| crystal | symmetry | case | theory | remark | result |
|---|---|---|---|---|---|
| amorphous-phase InGaZnO₄ | - | O atom (bonded to 3 Ga; 3.65 Å from the defect) at interstitial H (charge +1; as a hydroxyl; nearest metals Ga at 2.4 Å, Ga at 2.6 Å, In at 2.7 Å, In at 2.8 Å and In at 2.8 Å) | LAK on r2SCAN geometries | such values missed their lab check; a learned potential made the glass | quadrupole coupling C_Q of ¹⁷O 4.25 MHz |
| gas-phase dissociative electron attachment e⁻ + InMe2(SMe) → InMe(SMe) + CH3⁻ | - | - | CCSD(T)//ωB97X-D3(BJ) | not checked against measurements | thermochemical threshold energy at 0 K 2.63 eV |
| F-covered AlN(101̄0) at a coverage of 4.3 F atoms/nm², starting from the clean surface | - | reaction HF(g) → F(surface) + 1/2 H2(g), in-plane supercell area: 0.93 nm2 | r2SCAN+rVV10 | not checked against measurements; a rebuilt layer, which a real surface needn't reach | mean reaction energy (from zero up to this coverage) -1.46 eV |
| beryllium-doped GaAs (F-43m) with a dopant concentration of 6.9×10²⁰ atoms/cm³ (3.12% of the gallium replaced) | - | periodic dopants in charge state q = 0, undoped lattice parameters from r2SCAN, w/o SOC | TASK on r2SCAN geometries | the same calculation in HSE06 missed its lab check | computed change in the band gap on doping (between the host-like band edges) 0.020 eV |
| gas-phase dissociative electron attachment e⁻ + Mo(NCMe)2 → Mo(NCMe)⁻ + MeCN | - | NCMe: acetonitrile | PBE0-D3(BJ)//ωB97X-D3(BJ) | not checked against measurements; a ground state's spin is unsure | thermochemical threshold energy at 0 K -0.42 eV |
| reaction ScCl₃(g) + SiH₃N(CH₃)₂(g) → Sc(N(CH₃)₂)Cl₂(g) + SiH₃Cl(g) (ligand exchange) | - | - | ωB97X-D3(BJ) | - | Sc-N distance (new bond in the first product) 1.93 Å; Sc-N Mayer bond order (new bond in the first product) 1.08; Hirshfeld charge on the Sc in the first product 0.68 e; Si-Cl distance (new bond in the second product) 2.05 Å; Si-Cl Mayer bond order (new bond in the second product) 1.13; Hirshfeld charge on the Si in the second product 0.34 e |
| amorphous In-Ga-Zn-O (In:Ga:Zn = 3:1:1) | - | In atom (bonded to 6 O; 3.58 Å from the defect) at an O vacancy (charge +2; the missing O was bonded to 4 In; nearest metals In at 2.3 Å, In at 2.4 Å, In at 2.5 Å, In at 2.6 Å and In at 3.6 Å) | r2SCAN | not checked against measurements; a learned potential made the glass; without the cell's charged background, about 0.2 eV higher per unit of positive charge; with the core hole its sign may differ | initial-state In 1s binding-energy shift (relative to its element's mean in the defect-free film) 0.33 eV; initial-state In 1s binding-energy shift (relative to the same atom without the defect) 0.42 eV |
| P42/nmc tetragonal HfO₂, Gd on 12.5% of cation sites, compensating O vacancies on 3.12% of O sites | - | fully relaxed, single Hf₂₈Gd₄O₆₂ SQS | HSE06 | not checked against measurements; the tetragonal cell is distorted, and is tetragonal only on average; 4f levels left out | computed band gap (counting any defect levels) 5.94 eV |
| gas-phase reaction NbCl5(PH3) → NbCl5 + PH3 | - | - | a collision-limit estimate on r2SCAN-D4//PBE0-D3(BJ) | not checked against measurements | log10 of an upper bound on the high-pressure rate constant in s⁻¹ (200 °C) 11.9; log10 of an upper bound on the high-pressure rate constant in s⁻¹ (300 °C) 12.9 |
| the gas-phase dissociative electron attachment e⁻ + TaCl4(OiPr) → TaCl4 + OiPr⁻ | - | - | PBE0-D3(BJ)//ωB97X-D3(BJ) | not checked against measurements | thermochemical threshold energy at 0 K 2.47 eV |
| BH2OC(CH3)(CHC(CH3)(O)) adsorbed on Ru(10-15) | - | - | rev-vdW-DF2 | - | shortest bond from adsorbate B to surface Ru 2.29 Å; shortest bond from adsorbate H to surface Ru 1.71 Å; shortest bond from adsorbate C to surface Ru 2.19 Å; shortest bond from adsorbate O to surface Ru 1.97 Å; longest B-H bond length within the adsorbate 1.41 Å; B-O bond length within the adsorbate 1.42 Å |
| gas-phase abstraction Mo(PhEt)2 + H → Mo(cyclo[C(CHCH3)CHCHCHCHCH])(PhEt) + H2 | - | PhEt: ethylbenzene | transition-state theory with Eckart tunneling on ωB97M-V//ωB97X-D3(BJ) | not checked against measurements | log10 of the rate constant in cm³ molecule⁻¹ s⁻¹ (100 °C, high-pressure limit) -13.7; log10 of the rate constant in cm³ molecule⁻¹ s⁻¹ (200 °C, high-pressure limit) -13.0; log10 of the rate constant in cm³ molecule⁻¹ s⁻¹ (300 °C, high-pressure limit) -12.5; log10 of the rate constant in cm³ molecule⁻¹ s⁻¹ (400 °C, high-pressure limit) -12.1 |
| wurtzite AlN alloyed with Zn and Ti at 8.33% and 8.33% of the cation sites, respectively | - | (0001) film, +1% biaxial strain, one Al₄₀Zn₄Ti₄N₄₈ SQS, single-domain | r2SCAN+rVV10 | - | clamped-ion piezoelectric constant e33 -0.51 C/m²; internal-strain part of the piezoelectric constant e33 2.48 C/m²; clamped-ion elastic constant C33 428 GPa |
| gas-phase reaction CF3 → CF2 + F | - | - | PBE0-D3(BJ) | - | C-F distance to the leaving ligand in the reactant 1.313 Å; total Wiberg-Mayer bond order to the leaving ligand 1.00; relaxed force constant of the bond that breaks 632 N/m; Bader charge on the leaving ligand in the reactant -0.65 e; electronic dissociation energy to unrelaxed fragments 398 kJ/mol |
| clean molybdenum (110) versus OH-terminated amorphous SiO₂ (4.1 OH/nm²) | - | initial uptake of MoCl5 after the inhibitor butanal (100 Pa; a full layer wherever it stays), 10 Pa precursor partial pressure | transition-state theory on r2SCAN+rVV10 (no better than guessing on published processes) | this method missed its lab check on sticking probabilities; first steps on ideal surfaces, not a film's selectivity; one patch of a glass that a learned potential made; the limits are for a further step that takes 1 s or no time; the slab has a lower form; this approach missed its lab check on selectivity; uptake on Mo(110) is rough; uptake on SiO2 may be too low | lower limit of log10 of the uptake rate on Mo(110) over that on SiO2 (400 °C) -0.9; lower limit of log10 of the uptake rate on Mo(110) over that on SiO2 (550 °C) -3.2; upper limit of log10 of the uptake rate on Mo(110) over that on SiO2 (400 °C) 0.3; upper limit of log10 of the uptake rate on Mo(110) over that on SiO2 (550 °C) 0.2 |
| Ir2 cluster adsorbed on monolayer MoSe₂ | - | lowest-energy 3D or upright configuration | r2SCAN+rVV10 | the program warned about an electronic state | shortest Ir-Ir distance within the cluster 2.29 Å; shortest distance to a surface Se atom 2.41 Å; net Bader charge on the cluster -0.08 e; net Hirshfeld spin moment on the cluster 3.1 μB; adhesion energy against the free cluster frozen in this shape (positive if bound) 2.71 eV |
| S diffusion along the Σ5 (210)[001] symmetric tilt grain boundary in fcc Ag | - | - | r2SCAN | this method missed its lab check; may depend on the cell's width | segregation energy from its most stable site in bulk Ag (negative if bound) -0.57 eV |
| TS1 for Ge-Sn hydrolysis of GeF₃-SnH₃ (GeSn cluster model) in water | - | 3 further explicit waters, in pure water, associative path; at this point: 2 Ge-O bonds form | B3LYP-D4/C-PCM | - | Ge-Sn distance (bond to the leaving group) 2.644 Å; magnitude of the imaginary frequency 58 cm-1 |
| N on O's site in amorphous In-Ga-Zn oxide (In:Ga:Zn = 5:1:6) | - | at an O site originally bonded to In at 1.99 Å, In at 2.19 Å, In at 2.20 Å, In at 2.24 Å | DD-PBE0 | a learned potential made the glass; not checked against measurements, and a related check on crystals missed; one site in one model | transition level below conduction band (+1/-1) 1.32 eV; transition level above valence band (+1/-1) 1.51 eV |
| Gd-doped wurtzite Ga₀.₇₅Sc₀.₂₅N with Gd on 16.7% of cation sites | - | fully relaxed, single Ga₂₈Sc₁₂Gd₈N₄₈ SQS | r2SCAN | the same calculation in r2SCAN+rVV10 missed its lab check | optical permittivity perpendicular to c 6.05; optical permittivity along c 6.17 |
| F atom loss from gaseous ZrF₄(PH₃) to form ZrF₃(PH₃) | - | - | PBE0-D3(BJ)//ωB97X-D3(BJ) | not checked against measurements | bond dissociation energy at 0 K 6.52 eV |
| non-crystalline HfO₂ with 6.7 surface OH groups per square nanometer | - | reaction O-H* + Hf(MeCp)2Me(OMe) → O-Hf(MeCp)2Me* + MeOH (Hf(MeCp)2Me(OMe) = methoxo(methyl)bis(methylcyclopentadienyl)hafnium) at a full inhibitor layer of butanethiol (bound by BuSH + OH* → C4H9S* + H2O; 3.3 per nm²), 1.19 nm² periodic slab model | optB88-vdW//r2SCAN+rVV10 | not checked against measurements; a surface atom is drawn up, over an unknown barrier; one patch of a glass that a learned potential made; other bonds change too; the separated products may be too high | reaction energy (from the separated reactants to the separated products) 0.43 eV |
| zinc-blende boron monophosphide | F4̄3m | H at an interstitial site, defect charge of -1 | HSE06 (partly with r2SCAN force constants) + T-matrix | not checked against measurements; from a small supercell, whose images affect the defect strongly | resonant phonon-scattering frequency 6.4 THz |
| I-doped ZnO (P63mc, 2.78% of O sites substituted, 1.2×10²¹ cm⁻³) | - | periodic dopants in charge state q = 0, undoped lattice parameters from r2SCAN, w/o SOC | r2SCAN | the same calculation in HSE06 missed its lab check | optical effective mass along c (undoped host with as many electrons in rigid bands) 0.457 m_e; optical effective mass perpendicular to c (undoped host with as many electrons in rigid bands) 0.477 m_e |
| monolayer MoS2, after replacing 5.7 S per nm² by O | - | 1.40 nm² cell | r2SCAN+rVV10 | - | mean Bader charge (added O bonded to 3 Mo) -1.05 e; mean O-Mo bond length (added O bonded to 3 Mo) 2.100 Å |
| wurtzite-type GaN with scandium on 33.3% of the cation sites, filling adjoining basal planes sequentially | - | Ga₃₂Sc₁₆N₄₈ supercell, cell relaxed to zero stress, no domain walls | r2SCAN+rVV10 | - | clamped-ion piezoelectric constant e33 -0.94 C/m²; internal-strain part of the piezoelectric constant e33 1.93 C/m²; clamped-ion elastic constant C33 368 GPa |
| an O vacancy in a stack of amorphous HfO2 between W(110) electrodes | - | 4.1 Å from the electrode's outer plane at interface 1, in the amorphous HfO2, at a site bonded to 4 Hf, 8.8×10¹³ per cm² | LAK | one site in one model | number of Bader electrons that the electrode gains from the defect 0.74 |
| gaseous SnH2(SiH3)⁺ | - | cation of: dihydrido(silyl)tin | ωB97M-V//ωB97X-D3(BJ) | - | ground-state spin multiplicity 1 |
| beta-Si₃N₄ (0001) (clean surface) | - | C atom (in C4H11NSi; bonded to 3 H and Si) of reacted SiMe3(NMe2) (split into C4H11NSi (on N and Si), H (on N) and CH3 (on Si)), adsorbed at an areal density of 0.67/nm² | r2SCAN on r2SCAN+rVV10 geometries | the surface is metastable, as it has a lower form; other products may be lower | Bader charge of C (ground state) -0.69 e; Bader charge of C (with the core hole, counting its charge) -1.40 e; adsorbate's gain of Bader electrons with the core hole (which overstates the charge transfer) 0.21 |
| RuAl (ruthenium monoaluminide) | Pm3̄m | niobium replacing ruthenium at the fault corresponding to the peak of the [001](110) GSFE curve | r2SCAN | this method probably overstates the magnetism | Bader charge of Nb (on the site nearest the fault plane) 0.60 e; distance from Nb to its nearest atom (on the site nearest the fault plane) 2.544 Å; Bader charge of Nb (far from the fault) 0.84 e; distance from Nb to its nearest atom (far from the fault) 2.743 Å |
| Br atom loss from gaseous AsHBr₂ to form AsHBr | - | - | B2GP-PLYP-D3(BJ)//ωB97X-D3(BJ) | not checked against measurements | bond dissociation energy at 0 K 2.56 eV |
| gas-phase dissociative ionization e⁻ + SiMe2Ph → SiMePh + CH3⁺ + 2 e⁻ | - | - | ωB97M-V//ωB97X-D3(BJ) | not checked against measurements | thermochemical threshold energy at 0 K 12.29 eV |